Calculated properties

Task: estimate the HSE06-D3(BJ)//r2SCAN+rVV10 result for the reaction La-O-H* + SiH3(NiPr2) → La-O-SiH3* + HNiPr2 (next cycle's ligand exchange; following O-H* + LaCp3 → O-La(C5H5)2* + CpH and then O-La(C5H5)2* + H2O → O-La(C5H5)(OH)* + CpH and then O-La(C5H5)(OH)* + H2O → O-La(OH)2* + CpH; the grafted La is bonded to two O and two OH of the surface) on SiO₂(101) (α-cristobalite, 4.9 single silanols/nm²) (slab area 1.63 nm² per cell) (remark: the reference surface relaxed to a lower form; the starting fragment isn't quite the equation's).
Answer: calculated HOMO–LUMO gap of the thin slab before reaction (including surface states) 6.85 eV, E_HOMO − E_vac of the slab before the reaction step -8.06 eV, slab LUMO energy relative to vacuum before the reaction step -1.21 eV, calculated HOMO–LUMO gap of the thin slab after reaction (including surface states, any gaseous by-product removed) 6.95 eV, E_HOMO (slab, vs. vacuum, after reaction, any gas product removed) -8.25 eV and energy of the slab's lowest unoccupied state relative to the vacuum level after reaction and removal of any gas-phase product -1.30 eV

Task: estimate the HSE06-D3(BJ)//r2SCAN+rVV10 result for the reaction O-H* + (O)2Ta(NtBu)(NEt2)* → (O)3Ta(NtBu)* + HNEt2 (later ligand exchange; following O-H* + Ta(NtBu)(NEt2)3 → O-Ta(NtBu)(NEt2)2* + HNEt2 and then O-H* + O-Ta(NtBu)(NEt2)2* → (O)2Ta(NtBu)(NEt2)* + HNEt2; the grafted Ta is bonded to two O and one OH of the surface) on hydroxylated α-Al₂O₃(0001) slab carrying 15.3 bridging OH groups per square nanometre (slab area 1.37 nm² per cell).
Answer: calculated HOMO–LUMO gap of the thin slab before reaction (including surface states) 4.52 eV, E_HOMO − E_vac of the slab before the reaction step -5.34 eV, slab LUMO energy relative to vacuum before the reaction step -0.81 eV, calculated E_LUMO − E_HOMO of the thin slab in the TS configuration (surface states counted) 4.81 eV, calculated HOMO–LUMO gap of the thin slab after reaction (including surface states, any gaseous by-product removed) 4.58 eV and E_HOMO (slab, vs. vacuum, after reaction, any gas product removed) -5.67 eV

Q: What does r2SCAN+rVV10 give for the etch step (*Si)(*SiH)SiBr2 + HBr(g) → (*Si)SiBr3 + *SiH2 (HBr breaking the Si-Si chain bond; once the site has reacted with 1 HBr) on Si(110):H (1 H per top Si) (supercell cross-section 1.25 nm²) (remark: its k-points omit Γ, so the gap may be too wide)?
A: The calculated HOMO–LUMO gap of the thin slab before the step, including surface states is 1.99 eV, the calculated thin-slab energy gap at the reaction saddle point, taking surface states into account is 1.47 eV and the calculated band gap of the thin slab with adsorbed products, including surface states is 1.32 eV.

Task: estimate the HSE06-D3(BJ)//r2SCAN+rVV10 result for the etch step (*Ge)2(*GeF)SiF + F2(g) → (*Ge)(*GeF)SiF2 + *GeF (F2 breaking the Si-Ge back bond) on F-covered Si₀.₅Ge₀.₅(100) surface (2×1, 1 F on each dimer atom) (Si center, neighbors before reaction F (1.59 Å), Ge (2.38 Å), Ge (2.38 Å) and Ge (2.46 Å), scission of the 2.38 Å bond, 1.22 nm² cell) (remark: its k-points omit Γ, so the gap may be too wide; one random arrangement of the alloy).
Answer: calculated HOMO–LUMO gap of the thin slab before the step, including surface states 1.83 eV, E_HOMO − E_vac of the slab before reaction -7.37 eV, lowest unoccupied level of the slab relative to the vacuum level before reaction -5.54 eV, calculated HOMO–LUMO gap of the thin slab after the step (including surface states, any gaseous product removed) 1.99 eV, highest occupied eigenvalue of the reacted slab, referenced to the vacuum level, with no gas-phase products present -7.51 eV and lowest unoccupied energy level of the slab relative to vacuum after the reaction step and removal of any gaseous product -5.51 eV

Task: estimate the r2SCAN+rVV10 result for the etch step (*N)2(*NH)Si(OCH3) + HCl(g) → (*N)2(*NH)SiCl + CH3OH(g) (HCl replacing OCH3) on β-Si₃N₄(0001) with surface group densities of 6.0 nm⁻² for NH₂ and 6.0 nm⁻² for NH (supercell cross-section 1.50 nm²).
Answer: calculated HOMO–LUMO gap of the thin slab before the step, including surface states 3.76 eV and calculated HOMO–LUMO gap of the thin slab after the step (including surface states, any gaseous product removed) 3.91 eV

Q: What does r2SCAN+rVV10 give for the reaction O-H* + ZrI4 → O-ZrI3* + HI (first ligand exchange) on hydroxylated monoclinic HfO2(-111), with 2.3 terminal OH and 2.3 bridging OH per nm² (1.31 nm² cell) (remark: other bonds change too)?
A: The calculated HOMO–LUMO gap of the thin slab after reaction (including surface states, any gaseous by-product removed) is 3.06 eV.

Task: estimate the HSE06-D3(BJ)//r2SCAN+rVV10 result for the etch step (*Ge)GeBr3 + H2O(g) → *GeH + GeBr3(OH)(g) (H2O breaking the last Ge-Ge back bond) on Ge(111):H (1 H per top Ge) (supercell cross-section 1.25 nm²) (remark: its electronic state is in doubt; its k-points omit Γ, so the gap may be too wide).
Answer: calculated thin-slab energy gap at the reaction saddle point, taking surface states into account 0.43 eV

Task: estimate the r2SCAN+rVV10 result for the reaction As4(g) → As4* (adsorption of a growth species) on pristine (110) facet of AlAs (slab area 1.36 nm² per cell) (remark: its k-points omit Γ, so the gap may be too wide).
Answer: calculated Eg,slab before adsorption, surface states included 1.85 eV and calculated slab band gap with the molecule adsorbed 1.78 eV

Task: estimate the HSE06-D3(BJ)//r2SCAN+rVV10 result for the etch step *Ga + *NH2 + HF(g) + HF(g) → *Ga-F + HF(g) + NH3(g) (HF turning NH2 into NH3, with a second HF as the proton's relay) on GaN(101̄0) surface with one NH₂ on every surface Ga atom and one H on every surface N atom (supercell cross-section 0.99 nm²) (remark: the saddle covers only a later part of the step; the saddle covers only part of the step).
Answer: calculated thin-slab energy gap at the reaction saddle point, taking surface states into account 3.56 eV

Task: estimate the HSE06-D3(BJ)//r2SCAN+rVV10 result for the reaction AlCH3(g) → AlCH3* (adsorption of a growth species) on AlN(0001̄) under H coverage (H atop 3 of 4 outermost atoms, 1.00 nm² lateral cell) (remark: includes a rearrangement of the surface; its k-points omit Γ, so the gap may be too wide).
Answer: calculated slab band gap with the molecule adsorbed 2.24 eV, post-adsorption slab HOMO vs. E_vac -4.11 eV and lowest unoccupied level of the slab with the molecule adsorbed, relative to vacuum -1.87 eV

Q: What does HSE06-D3(BJ)//r2SCAN+rVV10 give for the etch step *ZrF2 + *O + HF(g) → *ZrF2-F + *O-H (HF splitting its H-F bond; once the site has reacted with 2 HF) on pristine (001) facet of monoclinic-phase ZrO₂ (supercell cross-section 1.07 nm²) (remark: the surface is metastable, as it has a lower form)?
A: The calculated HOMO–LUMO gap of the thin slab before the step, including surface states is 5.07 eV, the E_HOMO − E_vac of the slab before reaction is -8.38 eV and the lowest unoccupied level of the slab relative to the vacuum level before reaction is -3.31 eV.